detailed balance with unit sticking on rev-vdW-DF2 gives Al(C2H5)F2 adsorbed on the Al-terminated NiAl(100) surface (remark: this method missed its lab check on binding energies) a common logarithm of the desorption rate coefficient k_des in s⁻¹ at 200 °C of -8.8, a common logarithm of the desorption rate coefficient k_des in s⁻¹ at 300 °C of -4.2 and a common logarithm of the desorption rate coefficient k_des in s⁻¹ at 400 °C of -1.0.
detailed balance with unit sticking on optB88-vdW//rev-vdW-DF2 predicts that atomic Cl adsorbed on Al/Cu-terminated θ-CuAl2(101) (remark: the same calculation in rev-vdW-DF2 missed its lab check on binding energies) has a common logarithm of the desorption rate coefficient k_des in s⁻¹ at 200 °C of -26.1, a common logarithm of the desorption rate coefficient k_des in s⁻¹ at 300 °C of -19.1 and a common logarithm of the desorption rate coefficient k_des in s⁻¹ at 400 °C of -14.2.
detailed balance with unit sticking on optB88-vdW//rev-vdW-DF2 predicts that atomic Cl adsorbed on Al-terminated D023-ZrAl3(110) (remark: the same calculation in rev-vdW-DF2 missed its lab check on binding energies) has a common logarithm of the desorption rate coefficient k_des in s⁻¹ at 200 °C of -28.9, a common logarithm of the desorption rate coefficient k_des in s⁻¹ at 300 °C of -21.4 and a common logarithm of the desorption rate coefficient k_des in s⁻¹ at 400 °C of -16.1.
detailed balance with unit sticking on r2SCAN+rVV10//rev-vdW-DF2 gives C2H4 on the Al/Ru-terminated (110) surface of RuAl (remark: the same calculation in rev-vdW-DF2 missed its lab check on binding energies; the slab's lower magnetic state isn't used) a common logarithm of the desorption rate coefficient k_des in s⁻¹ at 200 °C of 0.3, a common logarithm of the desorption rate coefficient k_des in s⁻¹ at 300 °C of 3.1 and a common logarithm of the desorption rate coefficient k_des in s⁻¹ at 400 °C of 5.1.
detailed balance with unit sticking on rev-vdW-DF2 predicts that CH3CH2CH2CH3 adsorbed on Rh(100) (remark: this method missed its lab check on binding energies) has a common logarithm of the desorption rate coefficient k_des in s⁻¹ at 200 °C of 9.8, a common logarithm of the desorption rate coefficient k_des in s⁻¹ at 300 °C of 10.7 and a common logarithm of the desorption rate coefficient k_des in s⁻¹ at 400 °C of 11.4.
detailed balance with unit sticking on RPBE//rev-vdW-DF2 gives cyclo[CH2CH2CHCHCHCHCHCH] adsorbed on Al/Cu-terminated η2-CuAl(001) (axes b < c < a) (remark: the same calculation in rev-vdW-DF2 missed its lab check on binding energies) a common logarithm of the desorption rate coefficient k_des in s⁻¹ at 200 °C of 3.8, a common logarithm of the desorption rate coefficient k_des in s⁻¹ at 300 °C of 6.4 and a common logarithm of the desorption rate coefficient k_des in s⁻¹ at 400 °C of 8.1.
detailed balance with unit sticking on r2SCAN+rVV10//rev-vdW-DF2 predicts that Ir(EtCp)(cod) adsorbed on Ir(100) (cod: 1,5-cyclooctadiene) (remark: the same calculation in rev-vdW-DF2 missed its lab check on binding energies) has a common logarithm of the desorption rate coefficient k_des in s⁻¹ at 200 °C of -5.4, a common logarithm of the desorption rate coefficient k_des in s⁻¹ at 300 °C of -1.3 and a common logarithm of the desorption rate coefficient k_des in s⁻¹ at 400 °C of 1.6.